Crystal & Space group & Method & Net magnetic moment [μB/atom] \\
\hline
trigonal MnTeSe & #156 & r²SCAN+rVV10 & 1.03 \\
trigonal Ti$_3$P$_2$S$_8$ & #164 & r²SCAN+rVV10 & 0.15 \\
triclinic Mo$_5$Fe$_3$Co$_2$Sr$_{10}$O$_{30}$ & #2 & r²SCAN+U & 0.00 \\
monoclinic Pu$_3$LaBa$_4$O$_{12}$ & #12 & r²SCAN+U & 0.00 \\
rhombohedral SnMnRb$_2$I$_6$ & #148 & r²SCAN+U+rVV10 & 0.00 \\
MnFeF4 & P21/c & r²SCAN+U & 0.00 \\
monoclinic PuScTl$_2$S$_4$ & #10 & r²SCAN+rVV10 & 0.00 \\
triclinic TiTl$_2$NaBr$_6$ & #2 & r²SCAN+U+rVV10 & 0.10 \\